Simulation summary

PBEsol gives SnCdGe2N4 [Cm] (remark: doubtful) an E_f of 0.07 eV atom⁻¹.

PBEsol gives W3VCN3 [P3m1] (+1.5% shear strain between [11-20] and [1-100]) an electronic DOS in a window of about ±0.2 eV centered on the Fermi energy of 0.433 states/eV per atom, a strain-induced change in total energy of 1.738 meV per atom and a shearing stress (τ) of 3.728 GPa.